SnPt2MoTe8 (P2/m) by r²SCAN+rVV10 => near-Fermi-level density of states (DOS, window half-width ≈ 0.4 eV) 0.493 states/eV per atom
Pb2MgSi2O7 (P-421m) by DFT (r2SCAN) => elastic Debye temperature θ$_D$ 350.6 K
C$_6$H$_{12}$N$_2$S$_4$ (#2) by rVV10 (remark: doubtful) => CBM effective mass 0.61 m0
Cd$_4$Mg$_4$Se$_7$Te (#25) by PET-OMat-S (machine-learned potential) => V/N 29.2 Å³/atom
tribromofluoromethane (#62), under 1.5 GPa by HSE06+D3(BJ) (remark: doubtful) => hole effective mass m$_h$* harmonically averaged over directions 2.657 m0
calcium orthostannate (#55), (010) plane strained biaxially by +1.5% by DFT (r2SCAN) => CBM effective mass 0.38 m0
Cr$_5$Rh (#123) by DFT (r2SCAN) (remark: doubtful) => near-Fermi-level density of states (DOS, window half-width ≈ 0.2 eV) 0.690 states/eV per atom, electron spin polarization in an energy window around E$_F$ 82.35 %, G$_{VRH}$ 100.7 GPa, modulus of elasticity (Hill average) 239.2 GPa, elastic stiffness constant C$_{11}$ 254.3 GPa, elastic stiffness constant C$_{12}$ 41.62 GPa
CuMg$_2$ (#123) by AM05 (remark: doubtful: it includes the strain energy of another functional's geometry) => structural energy difference relative to the P-3m1 form -50.68 meV per atom
C$_6$H$_6$N$_2$O$_4$S (#9), under 1.5 GPa by GLLB-SC => calculated E$_g$ 3.85 eV
RbZnCrF6 (P312) by PBEsol+DMFT (remark: doubtful: the differences between the cells may be largely numerical noise or rounding) => calculated E$_g$ 4.82 eV
HfTe$_6$TiV (#156), (0001) biaxial strain, ε$_∥$ = +1.6%, ε$_⊥$ = 0 by rev-vdW-DF2 => net magnetization 0.14 μB/atom
Ba2PtFeZn6 (Fm-3m) by DFT-PBEsol => V/N 21.8 Å³/atom
Al$_5$AsIn$_2$P$_6$ (#160), (11-20) plane strained biaxially by +0.75% by hybrid DFT (HSE06) => perpendicular strain ε$_⊥$ along the (11-20) normal -0.459 %
Br$_2$ClCs$_2$ISn (#6) by DFT (r2SCAN) => V/N 47.0 Å³/atom
Be$_2$CsI$_5$ (#5) by AM05 => CBM effective mass 0.44 m0
BeMg$_2$Se$_2$Te (#156) by hybrid DFT (HSE06) => ΔE$_f$ -1.09 eV per atom